Task: estimate the HSE06+D3 result for a sheet of TiPtSe4 [C2/m] (1 layer).
Answer: ionization potential 5.76 eV

Q: What does r2SCAN+SOC give for the neutral point defect Nb_Pt in Nb4Pt [Fmmm] (35-atom cell)?
A: The density of states within about 0.4 eV of the Fermi level is 0.960 states/eV per atom.

Q: What does r²SCAN give for the point defect Si_In (site 1 of 2) in ordered In0.5Ga0.125Al0.375Sb [R3m] (1 in 8) (remark: doubtful)?
A: The substitution energy is 1.53 eV.

Q: What does r²SCAN give for the point defect Ge_S in zincblende beryllium monosulfide [F-43m] (1 in 27)?
A: The net spin moment of the cell is 2 μB and the largest spin moment on one atom is 0.463 μB.

Q: What does OFR2 give for the (100) face of LaAu2ZnGa [I-4m2] (8.6 Å film)?
A: The work function is 3.71 eV.

Q: What does r²SCAN give for the point defect Co_Mg (site 1 of 2) in Mg3V2O8 (magnesium orthovanadate) [Cmce] (1 in 6)?
A: The lattice constant a is 6.020 Å, the lattice constant b is 11.44 Å, the lattice constant c is 8.284 Å, the mean distance from the doped site to its 6 nearest neighbours is 2.080 Å and the change in volume per atom is -0.260 %.

Task: estimate the HSE result for SiTe2 (silicon ditelluride) [P4_12_12].
Answer: energy of formation -0.03 eV per atom

Task: estimate the r²SCAN result for the point defect I_Se (site 1 of 2) in Pd5Se4 [P2_1/c] (1 in 16).
Answer: substitution energy 0.60 eV

Task: estimate the GGA-PBEsol result for Hg2Mg2BeSe3Te2 [Cm].
Answer: mean electron mass 0.09 electron masses

Q: What does HSE give for Gd2B3C2 [Cmmm]?
A: The net moment is 2.06 μB per atom.

Q: What does r²SCAN give for the (11-20) face of ordered Mg0.4Cd0.6S [R-3m] (7.5 Å film)?
A: The electron affinity is 4.24 eV.

Task: estimate the r²SCAN result for the (11-20) face of Ga2Al2NP3 [P3m1] (7.3 Å film).
Answer: electron affinity 3.71 eV

Q: What does HSE give for the point defect Re_Mn in LaYMn4Si4 [P4/mmm] (1 in 12)?
A: The density of states within about 0.4 eV of the Fermi level is 0.286 states/eV per atom, the spin polarisation near the Fermi level is -14.93 %, the net spin moment of the cell is 43.69 μB and the largest spin moment on one atom is 4.164 μB.

Q: What does rVV10 give for a two-dimensional crystal of MgVI4 [P2/m] (1 layer)?
A: The energy of formation is -1.02 eV per atom.

Q: What does r²SCAN give for the (100) face of MoAl4 [I4/m] (16.4 Å film)?
A: The mean distance to the nearest neighbour is 2.658 Å, the distance between the film's outermost nuclei is 15.74 Å and the shortest distance between two atoms is 2.618 Å.

Q: What does HSE give for the point defect Si_Se (site 2 of 3) in ZrSe3 (zirconium triselenide) [P2_1/m] (1 in 24) (remark: doubtful: it includes the strain energy of another functional's geometry)?
A: The substitution energy is 2.27 eV.